DFT results

[PET-OMAD-S (machine-learned potential)] Lu5BiTe4 (space group Immm) (remark: doubtful: it relaxed to a cell whose proportions differ from the given one's by over 8%): formation enthalpy = -0.97 eV atom⁻¹
[DFT-LDA] intermetallic In₄Bi (space group P-3m1) (remark: doubtful: it includes the strain energy of another functional's geometry): formation enthalpy = 0.03 eV atom⁻¹
[r2SCAN-L] HfTa2Si2 (space group P4/mbm): formation enthalpy = -0.61 eV atom⁻¹
[DFT (PBEsol)] V₂ReS₃Se₃ (space group Cm) (remark: doubtful: it includes the strain energy of another functional's geometry): formation enthalpy = -0.79 eV atom⁻¹
[RPA@r2SCAN] Na₂O (sodium monoxide) (space group P4₂/mnm) (remark: doubtful: it includes the strain energy of another functional's geometry): formation enthalpy = -1.37 eV atom⁻¹ [experiment: Na2O (Fm-3m): formation enthalpy -1.438 eV/atom (291 K)]
[DFT (PBEsol)] intermetallic Ti₈V (space group I4/mmm): formation enthalpy = 0.10 eV atom⁻¹
[AM05] strontium platinum germanide (SrPtGe) (space group P2₁3): formation enthalpy = -0.85 eV atom⁻¹
[vdW-DF2] Y2CrNiGe4 (space group Amm2) (remark: not the ground state): formation enthalpy = -0.32 eV atom⁻¹
[SevenNet-0+D3(BJ) (machine-learned potential)] barium strontium niobium oxide (Ba₃Sr₂Nb₄O₁₅) (space group P3m1): formation enthalpy = -2.94 eV atom⁻¹
[r2SCAN meta-GGA] tungsten chromium oxide (W₃CrO₁₂) (space group Cm): formation enthalpy = -2.06 eV atom⁻¹
[PET-OMat-S (machine-learned potential)] Ta₃V₂CN₄ (space group P3m1): formation enthalpy = -1.00 eV atom⁻¹
[TPSS] 9R perovskite barium metasilicate (remark: doubtful: it includes the strain energy of another functional's geometry): formation enthalpy = -2.86 eV atom⁻¹ [experiment: BaSiO3 (P212121): formation enthalpy -1623.6 kJ/mol (298 K)]
[r2SCAN meta-GGA] calcium titanium fluoride (CaTiF₅) (space group Immm) (remark: not the ground state): formation enthalpy = -3.88 eV atom⁻¹
[DFT-LDA] TiMoPt4Ag2 (space group P-4m2) (remark: doubtful: it includes the strain energy of another functional's geometry): formation enthalpy = -0.11 eV atom⁻¹
[HSE06+D3(BJ)] AsOF (space group Pnma): formation enthalpy = -1.59 eV atom⁻¹
[WC] FeVP2O8F2 (space group P-1): formation enthalpy = -2.21 eV atom⁻¹
[SevenNet-0 (machine-learned potential)] intermetallic Hf₅Ni₃ (space group P4/mmm): formation enthalpy = -0.36 eV atom⁻¹
[r2SCAN meta-GGA] Ag₂HgSnS₂Se₂ (space group P1), ordered, space group P1, 50% unlike pairs: formation enthalpy = -0.25 eV atom⁻¹
[PET-MAD-S 1.6 (machine-learned potential)] Pb₄SSe₂Te (space group P4mm): formation enthalpy = -0.62 eV atom⁻¹
[SCAN] Ca2LaScCu2Se6 (space group Pm) (remark: doubtful: it includes the strain energy of another functional's geometry): formation enthalpy = -1.64 eV atom⁻¹
[PET-OMat-S (machine-learned potential)] manganese titanium sulfide (Mn₂TiS₄) (space group Cm): formation enthalpy = -0.91 eV atom⁻¹
[HSE06 hybrid DFT] intermetallic Au₃Ag₄In₂ (space group C2/m): formation enthalpy = -0.13 eV atom⁻¹
[revTPSS] InAlPBi (space group P3m1): formation enthalpy = 0.05 eV atom⁻¹
[TPSS] β-molybdenum diboride (space group R-3m) (remark: doubtful: it includes the strain energy of another functional's geometry): formation enthalpy = -0.46 eV atom⁻¹ [experiment: MoB2 (phase not stated): formation enthalpy -23 kcal/mol (298 K)]
[SevenNet-l3i5+D3(BJ) (machine-learned potential)] dehydroxylated pyrophyllite (Al₂Si₄O₁₁): formation enthalpy = -2.86 eV atom⁻¹
[HSE06 hybrid DFT] magnesium indium tin oxide (MgIn₂SnO₆) (space group P-6m2): formation enthalpy = -1.73 eV atom⁻¹
[PET-MAD-S 1.6 (machine-learned potential)] yttrium titanium nitride (Y₅Ti₃N₈) (space group R-3m): formation enthalpy = -1.85 eV atom⁻¹
[r2SCAN meta-GGA] intermetallic CoMnNi₄ (space group Pm): formation enthalpy = -0.05 eV atom⁻¹
[DFT (PBEsol)] scandium rhodium gold boride (Sc₂Rh₄Au₂B) (space group I4/mmm): formation enthalpy = -0.73 eV atom⁻¹
[r2SCAN meta-GGA] Mg4La4Li3CdIn4 (space group P-43m): formation enthalpy = -0.39 eV atom⁻¹
[WC] strontium palladium antimonide (Sr₂Pd₃Sb₄) (space group P-4m2) (remark: doubtful: it includes the strain energy of another functional's geometry): formation enthalpy = -0.73 eV atom⁻¹
[rVV10] C₁₆H₄F₆P₂Se₂ (space group P-1) (remark: doubtful: the cell isn't fully relaxed): formation enthalpy = -0.31 eV atom⁻¹